DFT results

| Crystal | Space group | Case | Functional | Remark | Result |
|---|---|---|---|---|---|
| tetragonal Al1 As2 Ga1 Ni10 | I4/mmm, #139 | - | HSE06 | doubtful: it includes the strain energy of another functional's geometry | heat of formation -0.38 eV atom⁻¹ |
| trigonal Hf1 Pt2 S10 Sn2 | P3m1, #156 | neutral S vacancy (site 10 of 10), 45-atom host supercell, chemical potentials taken from the elemental phases | r2SCAN+rVV10 | - | defect formation enthalpy ΔHf 4.55 eV |
| Ag2ZrCl6 | R-3 | (0001) surface, 5.8 Å film | TASK | - | computed VBM–CBM gap 3.24 eV |
| monoclinic Hg1 Mg1 S2 | Cm, #8 | - | r2SCAN | - | heat of formation -0.94 eV atom⁻¹ |
| orthorhombic Al3 Ni5 | Cmmm, #65 | Au replacing Ni (next to 6 Al and 6 Ni), substitution level 1/20 | PBEsol | - | DOS within ~0.4 eV of EF 0.467 states/eV per atom |
| (1 0 0) tetragonal Ag1 Co2 Cu1 surface | I4/mmm, #139 | 7.1 Å thick | PBEsol | - | vacuum work function 4.55 eV |
| hexagonal Ag3 Au2 La3 | P-62m, #189 | - | optPBE-vdW | - | DOS within ~0.2 eV of EF 0.811 states/eV per atom |
| cubic Be1 Cd3 S4 | P-43m, #215 | Sb replacing S, substitution level 1/16 | r2SCAN | - | ΔE_sub 3.18 eV |